Within r2SCAN-L, Al3Ga2PdZn3 (#189) (remark: doubtful) is found to have a N(E) within ~0.2 eV of E_F of 0.341 states/eV per atom.
GaNb2 (#139) was studied in HISS, where its N(E) within ~0.2 eV of E_F equals 0.637 states/eV per atom and its mean magnitude of the group velocity on the Fermi surface equals 3.443 10⁵ m/s.
Within HSEsol, Ag4AlSb2Sn (#115) (keeping the Ag4InSnSb2 lattice) is found to have a N(E) within ~0.2 eV of E_F of 0.244 states/eV per atom.
Within r2SCAN+rVV10, WSe2 (R-3m) is found to have a N(E) within ~0.2 eV of E_F of 0.389 states/eV per atom.
FeGaSn (#47) was studied in LDA (remark: not the ground state; doubtful), where its N(E) within ~0.2 eV of E_F equals 0.740 states/eV per atom and its mean magnitude of the group velocity on the Fermi surface equals 4.181 10⁵ m/s.
Within HSE06, CaGe2Rh3 (#191) (remark: doubtful: differences from other cells or methods may come from unequal k-meshes, smearings or other settings) is found to have a N(E) within ~0.2 eV of E_F of 0.309 states/eV per atom.
AlBPSb (#6) was studied in HSE06 (remark: doubtful: the k-mesh, or the interpolation on it, may be too coarse), where its N(E) within ~0.2 eV of E_F equals 0.054 states/eV per atom.
OZr3 (#167) was studied in r2SCAN, where its N(E) within ~0.2 eV of E_F equals 0.375 states/eV per atom.
Within WC, Co2Si3 (#164) (keeping the Co2Al3 lattice) is found to have a N(E) within ~0.2 eV of E_F of 0.390 states/eV per atom.
B4NPSb2 (R3m) was studied in revTPSS, where its N(E) within ~0.2 eV of E_F equals 0.069 states/eV per atom.
HfTi2N (Cmc21) was studied in OFR2, where its N(E) within ~0.2 eV of E_F equals 0.651 states/eV per atom.
TiPtGe (P4/nmm) (+2.25% biaxial strain in the (001) plane, other dimensions held) was studied in r2SCAN, where its N(E) within ~0.2 eV of E_F equals 0.308 states/eV per atom, its strain-induced change in total energy equals 16.72 meV per atom and its mean in-plane normal stress in the tension-positive convention equals 6.387 GPa.